layered hexagonal Al0.75Sc0.25N, held flat, with Hf substituted on 6.25% of cation sites and 2.08% of cation sites left vacant for charge compensation, clamped to the wurtzite phase's (0001) plane at -2% biaxial strain, one quasi-random Al32Sc12Hf3N48 cell by DFT-r2SCAN (remark: not checked against measurements) => ΔE vs. wurtzite film 325.7 meV per formula unit
layered hexagonal (held flat) AlN with Hf on 6.25% of the cation sites and compensating vacancies on 2.08% of the cation sites, clamped to the wurtzite phase's (0001) plane at +2% biaxial strain, one quasi-random Al44Hf3N48 cell by r2SCAN+rVV10 (remark: not checked against measurements) => ΔE vs. wurtzite film 222.9 meV per formula unit
layered hexagonal (held flat) AlN with Ca on 16.7% of the cation sites and Ti on 16.7% of the cation sites, clamped to the wurtzite phase's (0001) plane at +3% biaxial strain, one quasi-random Al32Ca8Ti8N48 cell by DFT-PBEsol (remark: not checked against measurements) => ΔE vs. wurtzite film 122.4 meV per formula unit
layered hexagonal AlN co-doped with 16.7 cat% Mg and 16.7 cat% Si, held flat, clamped to the wurtzite phase's (0001) plane at +1% biaxial strain, one quasi-random Al32Mg8Si8N48 cell by r2SCAN+rVV10 (remark: not checked against measurements) => ΔE vs. wurtzite film 364.9 meV per formula unit
layered hexagonal AlN co-doped with 16.7 cat% Ca and 16.7 cat% Zr, held flat, clamped to the wurtzite phase's (0001) plane at -2% biaxial strain, one quasi-random Al32Ca8Zr8N48 cell by DFT-PBEsol (remark: not checked against measurements) => ΔE vs. wurtzite film 384.2 meV per formula unit
layered hexagonal GaN co-doped with 16.7 cat% Ca and 16.7 cat% Ti, held flat, clamped to the wurtzite phase's (0001) plane at 0% biaxial strain, one quasi-random Ga32Ca8Ti8N48 cell by HSE06 on r2SCAN+rVV10 geometries (remark: not checked against measurements) => ΔE vs. wurtzite film 394.0 meV per formula unit
layered hexagonal AlN co-doped with 8.33 cat% Mg and 8.33 cat% Ti, held flat, clamped to the wurtzite phase's (0001) plane at -2% biaxial strain, one quasi-random Al40Mg4Ti4N48 cell by r2SCAN+rVV10 (remark: not checked against measurements) => ΔE vs. wurtzite film 477.6 meV per formula unit
layered hexagonal AlN co-doped with 16.7 cat% Ca and 16.7 cat% Hf, held flat, clamped to the wurtzite phase's (0001) plane at -2% biaxial strain, one quasi-random Al32Ca8Hf8N48 cell by HSE06 on r2SCAN+rVV10 geometries (remark: not checked against measurements) => ΔE vs. wurtzite film 438.1 meV per formula unit